Q: What does DFT-PBE give for orthorhombic RbAu$_{2}$TaSe$_{4}$ (#40)?
A: The volume is 31.6 Å3/atom.

Q: What does DFT-r2SCAN give for cubic Fe$_{4}$Rh$_{3}$Ir (#229)?
A: The magnetization M is 2.19 μB/atom.

Task: estimate the DFT-r2SCAN result for cubic Ra$_{2}$LaPaO$_{6}$ (#225).
Answer: volume 18.8 Å3/atom

Q: What does DFT-PBE give for orthorhombic Ir$_{2}$PbB$_{2}$ (#70)?
A: The volume is 15.4 Å3/atom.

Task: estimate the DFT-r2SCAN result for Sc3Zr2Pt3 (P63/mcm).
Answer: volume 19.7 Å3/atom

Task: estimate the DFT-r2SCAN result for orthorhombic MnNb$_{4}$N$_{5}$ (#63).
Answer: maximum local magnetic moment 3.37 μ_B, saturation magnetic polarisation J$_{s}$ 0.00 T, magnitude of the spin polarization at the Fermi level 0.0 % and energy by which FM order is favored over the best competing order -36 meV per magnetic atom

Q: What does the RPA on formation and cohesion (on PBEsol's orbitals) give for orthorhombic TiPdSi (#62) (remark: from hcp Ti)?
A: The random-phase-approximation (RPA) formation energy is -0.86 eV per atom.

Task: estimate the DFT-r2SCAN result for CsFeCoAs2 (P4/nmm).
Answer: volume 22.6 Å3/atom